*CH3NCH → *CH3N + *CH on the Al-terminated (100) facet of NiAl was studied in harmonic transition-state theory on r2SCAN+rVV10//rev-vdW-DF2 (remark: the same calculation in rev-vdW-DF2 missed its lab check on barriers), where its decadic logarithm of the forward rate coefficient in s⁻¹ at 200 °C equals 1.0, its decadic logarithm of the forward rate coefficient in s⁻¹ at 300 °C equals 3.3, its decadic logarithm of the forward rate coefficient in s⁻¹ at 400 °C equals 4.9 and its 300 °C reverse rate constant per site at unit coverages, log10(k/s⁻¹) equals 2.3.
A Ga atom (bonded to 4 O; to 5 O without the defect; 2.39 Å from the defect) at an O vacancy holding two H (charge +2; as one H on metal and a hydroxyl; the missing O was bonded to 2 In and 2 Ga; nearest metals Ga at 1.8 Å, In at 2.4 Å, Ga at 2.4 Å, In at 2.4 Å and Ga at 3.4 Å) in amorphous In-Ga oxide (In:Ga = 3:1) was studied in r2SCAN meta-GGA (remark: such values missed their lab check; a learned potential made the glass), where its ⁷¹Ga C_Q equals -18.5 MHz and its electric-field-gradient (EFG) asymmetry η equals 0.39.